La9MgIn2 (P4/mmm) was studied in DFT (r2SCAN), where its partial DOS of La 5d states at E_F per eV and La atom equals 1.14, its partial DOS of La 4f states at E_F per eV and La atom equals 0.11, its partial DOS of In 5s states at E_F per eV and In atom equals 0.013 and its partial DOS of In 5p states at E_F per eV and In atom equals 0.41.
Within DFT (r2SCAN), MoNi2Au (P4/mmm) is found to have a partial DOS of Mo 4d states at E_F per eV and Mo atom of 0.80, a partial DOS of Ni 3d states at E_F per eV and Ni atom of 0.61 and a partial DOS of Au 5d states at E_F per eV and Au atom of 0.15.
Within DFT (r2SCAN), Fe₇Co (Immm, no. 71) is found to have a partial DOS of Fe 3d states at E_F per eV and Fe atom of 0.55 and a partial DOS of Co 3d states at E_F per eV and Co atom of 0.22.
AcOsSi2 (P21/m) was studied in DFT (r2SCAN), where its partial DOS of Ac 6d states at E_F per eV and Ac atom equals 0.42, its partial DOS of Ac 5f states at E_F per eV and Ac atom equals 0.11, its partial DOS of Os 5d states at E_F per eV and Os atom equals 0.46 and its partial DOS of Si 3p states at E_F per eV and Si atom equals 0.21.
Within DFT (r2SCAN), NiZn₅ (P6̄2m, no. 189) is found to have a partial DOS of Ni 3d states at E_F per eV and Ni atom of 0.48 and a partial DOS of Zn 3d states at E_F per eV and Zn atom of 0.008.
La₂Ag₇Al₃ (P2/m, no. 10) was studied in DFT (r2SCAN), where its partial DOS of La 5d states at E_F per eV and La atom equals 0.94, its partial DOS of La 4f states at E_F per eV and La atom equals 0.10, its partial DOS of Ag 4d states at E_F per eV and Ag atom equals 0.052 and its partial DOS of Al 3p states at E_F per eV and Al atom equals 0.47.
Y₄C₂BiSb (P6̄m2, no. 187) was studied in DFT (r2SCAN), where its partial DOS of Y 4d states at E_F per eV and Y atom equals 0.37, its partial DOS of C 2p states at E_F per eV and C atom equals 0.018, its partial DOS of Bi 6s states at E_F per eV and Bi atom equals 0.010, its partial DOS of Bi 6p states at E_F per eV and Bi atom equals 0.36, its partial DOS of Sb 5s states at E_F per eV and Sb atom equals 0.008 and its partial DOS of Sb 5p states at E_F per eV and Sb atom equals 0.37.
Y₃IrPt₂In₂Sn (Amm2, no. 38) was studied in DFT (r2SCAN), where its partial DOS of Sn 5p states at E_F per eV and Sn atom equals 0.53.